compound; space group; functional; bulk modulus K [GPa]; lab value
Pb2Bi2S5; No. 62; r2SCAN+rVV10; 39; -
HfMoP; P-62m; r²SCAN; 216; -
TaIn31Sn16S16; No. 1; r2SCAN+rVV10; 43; -
AgSn4Se8; No. 166; r2SCAN+rVV10; 40; -
Sr2CdTeO6; No. 225; r2SCAN+rVV10; 138; -
La5Sn3; No. 193; r2SCAN+rVV10; 50; -
RbSm2CuSe4; No. 63; r²SCAN; 47; -
La3Pt4Zn7; Immm; r²SCAN; 97; -
Pt6Cu5In; No. 12; r²SCAN; 207; -
AgMn6As7O24; No. 11; r2SCAN+U; 81; -
B19 MoIr; No. 51; LDA; 356; -
stannic oxide (SnO2); No. 60; r²SCAN; 196; SnO2 (rutile, P42/mnm): bulk modulus 211.73 GPa (298 K, isothermal, Hill average from single-crystal constants, ultrasonic pulse)
ScCoAsO; No. 129; r²SCAN; 115; -
Hf2RuOs; Fm-3m; r²SCAN; 222; -
Sr15AgCu8O24; No. 5; r2SCAN+U; 105; -
Li4Pd3; I4/mmm; r²SCAN; 53; -
RbCuMnSe2; No. 119; r2SCAN+rVV10; 36; -
inverse spinel NFO; No. 74; r2SCAN+U+rVV10; 202; NiFe2O4 (spinel, Fd-3m): bulk modulus 182 GPa
HgGeSe; No. 44; r2SCAN+rVV10; 49; -
CsPr(CO3)2; No. 15; r2SCAN+rVV10; 58; -
iridarsenite (IrAs2); P21/c; r²SCAN; 168; -
PdGa5; No. 140; PBEsol; 87; -
LaNiIn; No. 189; r2SCAN+rVV10; 80; -
HfNi2Si3; No. 139; r²SCAN; 178; -